[DD-r2SCANH with spin-orbit coupling] AlRh(BO3)2 (R-3): DD-r²SCANH direct–fundamental gap difference Eg,dir − Eg = 0.15 eV
[DD-r2SCANH] KB5O6(OH)4 (Aea2): DD-r²SCANH direct–fundamental gap difference Eg,dir − Eg = 0.00 eV
[DD-r2SCANH with spin-orbit coupling] spinel CdIn2Se4: DD-r²SCANH direct–fundamental gap difference Eg,dir − Eg = 0.08 eV
[DD-r2SCANH with spin-orbit coupling] Ba2SrCl6 (Immm): DD-r²SCANH direct–fundamental gap difference Eg,dir − Eg = 0.03 eV